DFT results

Calculations on Ag substituting for Ni (site 1 of 4) in Fe6PtPdNi4 (P4mm) (25% Ag) with TM yield an electronic DOS in a window of about ±0.4 eV centered on the Fermi energy of 0.736 states/eV per atom, a spin polarization near EF of -53.84 %, a total spin magnetic moment of the cell of 19.29 Bohr magnetons and a max. atomic spin moment ms of 2.843 Bohr magnetons.
Calculations on SnGeBi4Te8 (Cm) with r²SCAN+D3(BJ) yield a formation energy of -0.22 eV per atom.
Calculations on Mn2Cr3FeO8 (R-3m) with r2SCAN yield a unit cell dimension a of 5.967 Å and a lattice constant c of 14.56 Å.
With HISS, we obtain for a neutral native bismuth interstitial in FeBi₂F₈ (C2/m, no. 12) (33-atom host supercell) (remark: doubtful) a theoretical largest Eg near the Fermi energy of 1.372 eV.
With BLYP, we obtain for Sb substituting for Sn in SnC (R-3m) (1 in 14) an electronic DOS in a window of about ±0.4 eV centered on the Fermi energy of 0.224 states/eV per atom.
Calculations on the (1 0 0) facet of Hg₅S₂Te₃ (I-4m2, no. 119) (6.7 Å thick) with LDA (remark: doubtful: the cell's symmetry or starting geometry may have kept it from a lower structure) yield an ionization potential (IP) of 5.11 eV.
Calculations on a platinum-on-copper substitution in Cu₃SbS₄ (P-43m, no. 215) (on 1 of 12 sublattice sites) with vdW-DF2 (remark: doubtful: it includes the strain energy of another functional's geometry) yield an energy of substitution of 1.12 eV.
With SOGGA, we obtain for a neutral Ga vacancy (next to 5 Au) in YAu3Ga2 (P-1) (24-atom cell) an electronic DOS in a window of about ±0.4 eV centered on the Fermi energy of 0.401 states/eV per atom.
With PBEsol, we obtain for Al substituting for In in Sc2InN3 (Pmmm) (1 in 4) an energy of substitution of -2.67 eV.
Calculations on Ca₄NiS₆ (R-3c, no. 167) with HSE06 yield a volume per atom of 21.3 Å³/atom.
With SevenNet-0 (machine-learned potential), we obtain for NbTi₂Te₂Se₄ (C2/m, no. 12) (remark: doubtful: it includes the strain energy of another functional's geometry) an energy of mixing ΔE_mix (reference states: NbTi₂Te₆ and NbTi₂Se₆, both in space group C2/m) of -22.09 meV/atom.
With HISS+SOC, we obtain for a bismuth-on-tantalum substitution in ditantalum pentoxide (Ta₂O₅) (Cmmm, no. 65) (25% Bi-doped) a theoretical largest Eg near the Fermi energy of 3.736 eV and a theoretical occupied-unoccupied gap of 3.736 eV. Experimentally, undoped Ta2O5 (phase not stated) has a band gap of 3.85 eV (crystalline).
With RPA@r²SCAN, we obtain for V₂W₂B₃C (Cm, no. 8) a formation energy of -0.40 eV per atom.
With HISS, we obtain for the (100) surface of CdHgSSe (Pmn21) (6.3 Å film) a theoretical Eg of 2.68 eV.
Calculations on the (1 0 0) facet of VIr₅ (Cmmm, no. 65) (7.6 Å thick) with r2SCAN yield an E_surf of 3.38 J/m².
Calculations on Ga₃Al₂BAs₆ (C2, no. 5) with r²SCAN+rVV10 yield a formation energy of -0.37 eV per atom.
Calculations on Rb5TlCl2Br4 (Cm) with DD-PBE0 yield a theoretical Eg of 6.61 eV.
Calculations on InAlO₂ (R-3m, no. 166) with r2SCAN yield a theoretical occupied-unoccupied gap of 0.082 eV.
Calculations on a neutral titanium vacancy (4-fold site) in Ti₄GaC₂ (Cmcm, no. 63) (42-atom supercell, referenced to the pure elements) with r²SCAN+SOC (remark: doubtful: it includes the strain energy of another functional's geometry) yield a formation energy E_f of 6.46 eV.
With HSE06, we obtain for an arsenic-on-sulfur substitution (next to 1 Ag, 2 Cr and 1 Ti) in AgCrTiS₄ (I2₁2₁2₁, no. 24) (on 1 of 16 sublattice sites) (remark: doubtful: the moment doesn't fit the electron count, so bands are partly filled on this k-mesh) a theoretical occupied-unoccupied gap of 0.000 eV, a total spin magnetic moment of the cell of 11.25 Bohr magnetons and a max. atomic spin moment ms of 3.012 Bohr magnetons.
With r2SCAN, we obtain for a germanium-on-silicon substitution in Cu₇Si (Fm-3m, no. 225) (on 1 of 4 sublattice sites) an electronic DOS in a window of about ±0.4 eV centered on the Fermi energy of 0.264 states/eV per atom.
Calculations on TiNbMoAl (P4mm, no. 99) with PET-OMat-S (machine-learned potential) (remark: without LO-TO splitting) yield a top zone-centre optical mode of 292 cm⁻¹.
With PBEsol, we obtain for Fe₃Te₈ (R-3, no. 148) an electronic DOS in a window of about ±0.4 eV centered on the Fermi energy of 0.709 states/eV per atom, a spin polarization near EF of -24.85 % and a max. atomic spin moment ms of 0.466 Bohr magnetons.
With PBEsol, we obtain for the (11-20) facet of sodium sulfhydrate (NaHS) (R3m, no. 160) (6.6 Å thick) an electron affinity of 2.27 eV.